First-principles data

According to HSE06@PBE, the Mg2ZnO3 (001) surface in Immm (t_film = 4.5 Å) has a theoretical bandgap energy of 2.01 eV.
According to SevenNet-0 (machine-learned potential), TiVSi4 in F222 has an average volume per atom of 13.5 Å^3/atom.
According to GGA-PBE, a (001) film of MgO (about 8 Å thick) has a CBM depth below vacuum of 1.62 eV.
At the MACE-MPA-0 (machine-learned potential) level, Ga4AlAs5 in Cm shows an average volume per atom of 23.6 Å^3/atom.
According to GGA-PBE, MgZnGe4O10 in Amm2 has an average electron effective mass of 0.25 m_0.
At the GGA-PBE level, a tin atom occupying an aluminum lattice site (Sn_Al) (site 2 of 2) in InGa2Al5N8 in P-42m (site fraction 1/10) shows a theoretical width of the largest electronic gap close to E_F of 1.869 eV and a theoretical energy gap between occupied and unoccupied states of 0.000 eV.
According to SevenNet-0 (machine-learned potential), La2LuScO6 in P3m1 has a heat of formation of -3.44 eV/atom.
At the r²SCAN level, an ultrathin sheet of Bi3Sb3Se3TeS5 (remark: doubtful) shows a CBM depth below vacuum of 4.67 eV.
According to LDA, a slab cut parallel to the (001) plane of PtAs2 (approximately 11 Å thick, with Sb on the outermost As sites) has a work function of 4.40 eV.
According to rev-vdW-DF2, AlBN2 in P-4m2 has an average volume per atom of 8.2 Å^3/atom.
According to PET-OMat-S+D3(BJ) (machine-learned potential), Cd2STe in P3m1 has a bulk modulus B_0 of 47 GPa.
According to HSE, a (110) slab of galena (PbS) in Fm-3m (t_film = 8.5 Å) has a CBM depth below vacuum of 3.06 eV. When PbS (Fm-3m) is measured, the electron affinity is 4.6 eV (300 K).
According to GGA-PBE, the GeSiO4 (001) surface in P21/c (t_film = 9.4 Å) has a CBM depth below vacuum of 4.63 eV.
At the GGA-PBE level, MgSiO3 in C2/m shows a harmonic average of the effective mass of holes over crystal directions of 2.721 m_0, a Hill shear modulus of 79.36 GPa, a VRH Young's modulus of 195.0 GPa, a Poisson's ratio (Hill) of 0.229 and a longitudinal sound velocity v_l (polycrystalline) of 8.366 km/s. When MgSiO3 (bridgmanite, Pnma) is measured, the longitudinal speed of sound is 10.94 km/s. When MgSiO3 (orthorhombic) is measured, the Poisson's ratio is 0.216 (single crystal, 298 K, Hill average from single-crystal elastic constants, Brillouin scattering). When MgSiO3 (perovskite, Pnma) is measured, the shear modulus is 175 GPa (298 K). When MgSiO3 (phase not stated) is measured, the Young's modulus is 90 GPa (ceramic).
At the r²SCAN level, an ultrathin sheet of GeCr2SiSe6 in R3 (2L) shows a maximum local spin moment of 3.207 μB.
According to GGA-PBE, YSc2Al2N5 in C2/m (remark: doubtful) has an average electron effective mass of 0.33 m_0.